First-principles data

- monoclinic Sr$_{5}$Ca$_{3}$Mn$_{6}$Fe$_{2}$O$_{24}$ (space group Pm, No. 6): DFT-HSE06 sizes of the largest moments within atomic spheres (Fe) 3.46 μB, sizes of the largest moments within atomic spheres (Mn) 2.67 μB
- monoclinic Cs$_{8}$Fe$_{2}$O$_{7}$ (space group P2$_{1}$/c, No. 14): DFT-HSE06 sizes of the largest moments within atomic spheres (Fe) 3.74 μB, sizes of the largest moments within atomic spheres (O) 0.21 μB
- HfTi4Se8 (space group R-3m): DFT-HSE06 sizes of the largest moments within atomic spheres (Ti) 0.73 μB
- monoclinic FrKF$_{4}$ (space group C2/c, No. 15): DFT-HSE06 sizes of the largest moments within atomic spheres (F) 0.48 μB
- trigonal Sr$_{3}$Fe$_{2}$SnO$_{9}$ (space group P$\bar{3}$m1, No. 164): DFT-HSE06 sizes of the largest moments within atomic spheres (Fe) 3.54 μB
- orthorhombic RbKPt$_{2}$O$_{4}$ (space group Amm2, No. 38): DFT-HSE06 sizes of the largest moments within atomic spheres (Pt) 0.37 μB, sizes of the largest moments within atomic spheres (O) 0.31 μB
- rhombohedral Y$_{6}$BiO$_{12}$ (space group R$\bar{3}$, No. 148): DFT-HSE06 sizes of the largest moments within atomic spheres (O) 0.45 μB
- trigonal BaGa(PO$_{4}$)$_{2}$ (space group P$\bar{3}$, No. 147): DFT-HSE06 sizes of the largest moments within atomic spheres (O) 0.20 μB